Calculated properties

r²SCAN+rVV10 predicts that Cs2TlIrI6 [Fm-3m] has a calculated bandgap of 1.5 eV.